Simulation summary

Mo2IrB2 (Immm) / r2SCAN meta-GGA / N(EF) with SOC: 0.45 per eV per atom
Ba2P6O17 (#4) / r2SCAN meta-GGA / number of electrons in occupied 5p states per Ba atom: 6.0 / centre of gravity of the occupied Ba 5p states with respect to the top of the valence band: -9.35 eV / number of electrons in occupied 3p states per P atom: 1.2 / centre of gravity of the occupied P 3p states with respect to the top of the valence band: -5.75 eV / number of electrons in occupied 2p states per O atom: 5.0 / centre of gravity of the occupied O 2p states with respect to the top of the valence band: -2.79 eV
Fe6NiRh5 (Immm) / r2SCAN meta-GGA / E_form: -0.18 eV per atom
CeSbN (#129) / r2SCAN meta-GGA / magnitude of CQ(N): 0.315 MHz / position of the highest-frequency peak in the nitrogen NQR spectrum: 0.236 MHz
RuSnCrO6 (#102) / r2SCAN+U / μ_Cr: 2.32 Bohr magnetons / μ_Ru: -1.50 Bohr magnetons
U2K2O7 (#14) / r2SCAN shifted to the HSE06 gap / direct absorption edge (α = 1 μm⁻¹): 3.85 eV / calculated E_onset − Eg: 0.24 eV / direct absorption edge (α = 10 μm⁻¹): 4.22 eV / direct absorption coefficient at 589 nm: 0.00 per μm / theoretical maximum power conversion efficiency of a 0.5 μm thick solar cell from direct absorption: 0.3 %
BeFeGe2O6 (C2/c) / r2SCAN+U / electron effective mass me* along the a direction: 0.40 m_0 / me*[010]: 0.41 m_0 / effective electron mass along c*: 0.44 m_0
1T-TiLiS2 (#164) / HSE06 hybrid DFT / size of the largest magnetic moment inside any titanium atomic sphere: 0.77 Bohr magnetons
Fe13O14 (R-3) / r2SCAN+U / ωp: 0.30 eV / root-mean-square Fermi velocity: 0.24 ×10⁵ m/s / resistivity–mean free path product (ρλ): 147 ×10⁻¹⁶ Ω m² / minimum plasma frequency: 0.14 eV / max. plasma freq.: 0.36 eV / electrical resistivity times electron mean free path (ρ·λ) for transport along the best axis: 108 ×10⁻¹⁶ Ω m²
CuLiF4 (#14) / r2SCAN meta-GGA / net magnetization: 0.00 Bohr magnetons per atom
MoTe2O7 (#14) / r2SCAN meta-GGA / number of electrons in occupied 4d states per Mo atom: 3.4 / centre of gravity of the occupied Mo 4d states with respect to the top of the valence band: -4.09 eV / number of electrons in occupied 5s states per Te atom: 1.4 / centre of gravity of the occupied Te 5s states with respect to the top of the valence band: -7.87 eV / number of electrons in occupied 5p states per Te atom: 1.8 / centre of gravity of the occupied Te 5p states with respect to the top of the valence band: -4.22 eV
AlCuAu2 (#119) / r2SCAN meta-GGA / mean Au Bader volume: 20.7 Å^3 / mean Cu Bader volume: 12.0 Å^3 / mean Al Bader volume: 7.2 Å^3
Sn3Ga4AgSr2 (#115) / r2SCAN meta-GGA / N_4d(EF) of Sr in states/(eV·Sr atom): 0.30 / N_4d(EF) of Ag in states/(eV·Ag atom): 0.061 / N_4s(EF) of Ga in states/(eV·Ga atom): 0.11 / N_4p(EF) of Ga in states/(eV·Ga atom): 0.33 / N_5s(EF) of Sn in states/(eV·Sn atom): 0.075 / N_5p(EF) of Sn in states/(eV·Sn atom): 0.20
NiMg30CuO32 (#123) / HSE06 hybrid DFT / size of the largest magnetic moment inside any nickel atomic sphere: 1.68 Bohr magnetons / size of the largest magnetic moment inside any copper atomic sphere: 0.77 Bohr magnetons
RhPd6Pt (P4/mmm) / r2SCAN meta-GGA / calculated band gap with SOC: 0.00 eV
Ti8C4N (#166) / r2SCAN meta-GGA / real part of the dielectric constant at a wavelength of 633 nm: -0.91 / absorptive part ε2 of the complex permittivity for 633 nm light: 15